{"formula": "Ga7AlAs8", "sg": "F-43m", "case": "Au on Ga's site, an ordered alloy, on the 4a site with 4 As neighbours at a mean 2.46 Å", "xc": "r2SCAN with HSE06 band edges", "ZPL energy for hole capture by the -2 charge state [eV]": 0.95, "lattice relaxation energy for hole capture by the -2 charge state [eV]": 0.10, "emission bandwidth at 300 K for hole capture by a center of charge -2 [eV]": 0.17}
{"formula": "BiSbTe3", "sg": "P2/m, monoclinic", "case": "Ta on the Sb site (Ta_Sb), alloy with ordered site occupancies", "xc": "HSE06", "remark": "an unsure finite-size correction; a charge may not be stable; this method missed its lab check on levels", "ZPL energy for hole capture by the +1 charge state [eV]": 0.39, "lattice relaxation energy for hole capture by the +1 charge state [eV]": 0.10, "PL band maximum ħω_max for radiative capture of a VBM hole in charge state +1 [eV]": 0.30, "emission bandwidth at 300 K for hole capture by a center of charge +1 [eV]": 0.17}